First-principles data

Pt3Zn3As2 in Pmm2 was studied in DFT-PBEsol, where its mean atomic volume equals 15.3 Å^3/atom. SbGaNAs in P3m1 was studied in DFT-PBE, where its mean atomic volume equals 20.6 Å^3/atom. Within DFT-r2SCAN, AuTlTe2 (gold thallium telluride) in I-4m2 is found to have a mean atomic volume of 30.6 Å^3/atom. Hg2STe in P3m1 was studied in PBE+D3, where its mean atomic volume equals 30.7 Å^3/atom.